Calculated properties

Formula & Space group & Case & Method & Remark & Result \\
\hline
amorphous Si3N4 with 4.3 NH2 and 4.3 NH per nm² & - & reaction nPrCOOH → C4H7O2* + H* (by O-H scission, opening one of the surface's Si-N bonds; nPrCOOH = butanoic acid), 1.16 nm² cell & ωB97M-V//r2SCAN+rVV10 & not checked against measurements; its edge-sharing tetrahedra may be unusually reactive; one patch of a glass that a learned potential made; the slab has a lower form & reaction energy from the separated reactants to the adsorbed products -1.19 eV \\
polar orthorhombic ZrO$_2$ (space group Pca2_1) with 3.12% of the cations replaced by Zn and 3.12% by W & - & unstressed, one Zr$_{30}$ZnWO$_{64}$ special quasi-random structure, single-domain, long axis labelled 1, positive 3 along the polarization relative to the fluorite parent phase & DFT (r2SCAN) & not checked against measurements & stiffness tensor element c$_{44}$ 81 GPa; stiffness tensor element c$_{55}$ 75 GPa; stiffness tensor element c$_{66}$ 107 GPa \\
Hf$_{0.5}$Zr$_{0.5}$O$_2$ with the monoclinic P21/c structure and dual cation substitution by In (6.25%) and Ta (6.25%) & - & relaxed lattice parameters and positions (zero stress), one Hf$_{14}$Zr$_{14}$In$_2$Ta$_2$O$_{64}$ SQS, no configurational averaging & r2SCAN+rVV10 & not checked against measurements & energy referenced to the polar Pca21 structure -32.2 meV per formula unit \\
AlMe2Cl adsorbed on bare Ru(0001) & - & coverage 0.99 per nm², intact & RPA@PBEsol//r2SCAN+rVV10 & not checked against measurements; counts from the monomer, though the vapour can be largely dimers; at best metastable, as a reacted form is lower in r2SCAN+rVV10 & E$_{slab}$+ads − E$_{slab}$ − E$_{ads}$,free -1.55 eV \\
amorphous HfO2 with 6.7 OH per nm² & - & reaction Hf(NMe2)4 → HfC8H24N4(H)* (in which the surface's O-H bond parts, with what it took from the surface in brackets; Hf(NMe2)4 = tetrakis(dimethylamido)hafnium) at a full inhibitor layer of methanesulfonic acid (bound by MeSO3H + OH* → CH3SO3* + H2O; 4.2 per nm²), 1.19 nm² cell & rev-vdW-DF2//r2SCAN+rVV10 & not checked against measurements; one patch of a glass that a learned potential made; other bonds change too & apparent activation energy relative to the separated reactants 1.00 eV; E$_{TS}$ − E$_{IS}$, with the adsorbed state as initial state (IS) 1.76 eV; E$_{TS}$(inhibited) − E$_{TS}$(uninhibited), each at its best site 2.87 eV \\
orthorhombic Sb2Se3 & Pnma & H on Se's site, on the 4c site with 3 Sb neighbours at a mean 2.87 Å, with the pure elements as reservoirs & r2SCAN+rVV10 with HSE06 band edges & not checked against measurements & formation energy for E$_F$ in the middle of the band gap 1.29 eV; thermodynamically stable charge state at E$_F$ = E$_{VBM}$ + E$_g$/2 1 e \\
ZrN/o-HfO$_2$/ZrN stack in short circuit ((001)-oriented Pca2_1 film, Zr-terminated (111) electrodes) & - & 8 cation planes thick, rocksalt ZrN coherently strained to the film, sharp interfaces, no domain walls, polarization with respect to cubic fluorite, plane number increasing across the film in the polarization direction & r2SCAN+rVV10 & not checked against measurements; the electrode is strained by up to 6.9% & average cation charge from Bader analysis in cation layer 7 2.62 e; average cation charge from Bader analysis in cation layer 8 1.69 e \\
an adatom of H on the S face on free-standing monolayer MoSSe (Janus 2H) & - & - & r2SCAN+rVV10 & - & equilibrium charge state at midgap 1 e \\
the gas-phase reaction LaCp3(CO) → LaCp3 + CO & - & - & a collision-limit estimate on CCSD(T)//PBE0-D3(BJ) & not checked against measurements; at the collision or kT/h limit & maximum possible log10 k∞ at 300 °C, k∞ in s⁻¹ 13.1 \\
the reaction CH3CCHCCH2* → CH2CCHCCH2* + H* on Al/Ni-terminated NiAl(110) & - & - & harmonic transition-state theory on RPBE//rev-vdW-DF2 & - & log10 of the forward rate coefficient in s⁻¹ at 200 °C 5.2; log10 of the forward rate coefficient in s⁻¹ at 300 °C 6.5; log10 of the forward rate coefficient in s⁻¹ at 400 °C 7.4; log10 of the backward rate constant in site⁻¹ s⁻¹ at 300 °C and unit coverages 8.3 \\
4H-SiC & P63mc & N on C's site next to a vacancy of Si, in its lowest form at each charge & hybrid DFT (HSE06) & not checked against measurements & change in charged-state formation energy at E$_F$ = VBM, q = -2, hydrostatic ΔV/V = -1.5% 18 meV; change in charged-state formation energy at E$_F$ = VBM, q = -2, hydrostatic ΔV/V = +1.5% -33 meV; change in defect formation energy at -2% biaxial strain in the (001) plane for charge state -2, with the Fermi level at the VBM -172 meV; change in defect formation energy at +2% biaxial strain in the (001) plane for charge state -2, with the Fermi level at the VBM -351 meV; formation enthalpy change of the defect in charge state -2 with uniaxial loading along [100] to -1% strain, preferred orientation, Fermi energy at the valence-band edge -180 meV; formation enthalpy change of the defect in charge state -2 with uniaxial loading along [100] to +1% strain, preferred orientation, Fermi energy at the valence-band edge -128 meV \\
antiperovskite Sc$_3$TlC & - & relaxed using the r2SCAN functional & LAK & its Fermi surface is small, so slight doping could change this greatly & average Fermi velocity 2.50 ×10⁵ m/s \\